Calculated properties

compound, space group, system, functional, result
Au2LiPO4, I-4, -, LDA, density of states within about 0.4 eV of the Fermi level 0.458 states/eV per atom
BaFeRhAs2, I-4m2, "(100) surface, 4.0 Å film", r²SCAN+rVV10, largest spin moment on one atom 2.734 μB
InZr5, Cmmm, "(010) slab, 6.8 Å thick film", PBEsol, density of states within about 0.2 eV of the Fermi level 1.762 states/eV per atom
Sc8P2As2Bi3Sb, C2/m, -, PET-OMat-S (machine-learned potential), formation energy -1.0 eV per atom